Computed values

Compound  Symmetry  Theory  Enthalpy of formation [eV/atom]
Ce2FeZn6  Fm-3m  DFT-r2SCAN  -0.1
strontium calcium cadmium nitride SrCaCdN2  P3m1, trigonal  DFT-r2SCAN  -0.5
strontium copper hydride Sr2CuH6  P-3m1, trigonal  DFT-r2SCAN  -0.3
K2Cu2ClF5  P4/mbm  r2SCAN+rVV10  -2.2